- Ta3W2Mo2P7 in No. 156, Ti substituting for W (TiW) (site 1 of 2), substitution level 1/6: mBEEF (remark: doubtful: it includes the strain energy of another functional's geometry) substitution energy -1.90 eV
- SrCa4S5(100) in No. 12, d_slab = 11.6 Å: PBEsol+D3(BJ) ionization energy 4.54 eV